Calculated properties

Task: estimate the r2SCAN shifted to the HSE06 gap result for monoclinic AgPdO2 in P2/m.
Answer: refractive index at 589 nm in a direction 14° from the a axis 3.89, b-axis refractive index at 589 nm 4.06 and principal refractive index at 589 nm (axis inclined 13° to c) 4.35

Task: estimate the r²SCAN result for monoclinic InGa4Al in C2/m.
Answer: mean In Bader volume 24.4 Å^3, mean Ga Bader volume 20.3 Å^3 and mean Al Bader volume 13.7 Å^3

Task: estimate the r2SCAN+rVV10 result for monoclinic Sb3O2F5 in P2/c.
Answer: density of states effective mass of holes 8.9 m₀, hole effective density of states (Nv) at 300 K 6.7e+20 per cm³ and energy separation ΔE to the next valence band 0.00 eV

Q: What does r2SCAN+rVV10 give for CaLaAsSe in R3m?
A: The B/G is 1.56, the longitudinal sound velocity v_L is 4.68 km s⁻¹, the shear sound velocity is 2.75 km s⁻¹, the average sound velocity is 3.05 km s⁻¹, the Debye characteristic temperature is 299 K and the κ_ph,min is 0.61 W m-1 K-1.

Task: estimate the r2SCAN+rVV10 result for ramanite-(Cs) (CsB5O6(OH)4·2H2O).
Answer: main component V_zz of the EFG tensor at Cs -7.56 ×10²¹ V/m², Cs-site field-gradient asymmetry parameter 0.62, Cs NQCC (absolute value) 0.627 MHz and highest Cs NQR frequency 0.129 MHz

Q: What does r²SCAN give for dhcp iron monohydride in P63/mmc?
A: The ΔE_f is 0.07 eV/atom.

Task: estimate the r2SCAN+rVV10 shifted to the HSE06 gap result for monoclinic calcium bromide iodide (CaIBr) in P21/m.
Answer: n(0) 1.84, electronic contribution to the dielectric constant 3.38, index of refraction at 589 nm 1.88, long-wavelength Δn 0.024, birefringence at a wavelength of 589 nm 0.026 and reciprocal dispersive power 28

Task: estimate the r²SCAN result for monoclinic Sc2Ni5B4 in C2.
Answer: (ρλ)_max (worst transport axis) 29.6 ×10⁻¹⁶ Ω m²

Task: estimate the r2SCAN+rVV10 result for C7H6N2S in P21/m.
Answer: electron m* at 28° relative to [10−1] 5.2 m₀, effective electron mass in the b direction 9.2 m₀ and m_e* along [101] 14 m₀

Q: What does r²SCAN give for MgRhPt in Imma?
A: The volume-specific absorption cross-section σ_abs/V of a small sphere in H₂O (400–700 nm) is 15 μm²/μm³ and the volume-specific absorption cross-section σ_abs/V of a small sphere in H₂O (700–1350 nm) is 3.2 μm²/μm³.

Task: estimate the r²SCAN result for BaLa8Ir4 in C2/m.
Answer: 44 component of the elastic stiffness tensor in Voigt notation 18.5 GPa, 55 component of the elastic stiffness tensor in Voigt notation 3.4 GPa, 66 component of the elastic stiffness tensor in Voigt notation 13.6 GPa, 15 component of the elastic stiffness tensor in Voigt notation 1.2 GPa, 25 component of the elastic stiffness tensor in Voigt notation 6.5 GPa and 35 component of the elastic stiffness tensor in Voigt notation 1.0 GPa

Task: estimate the r²SCAN result for hexagonal Ti4SnN2Se in P-6m2.
Answer: imaginary part of the interband dielectric function at 3 eV 11 and imaginary part of the interband dielectric function at 5 eV 7.9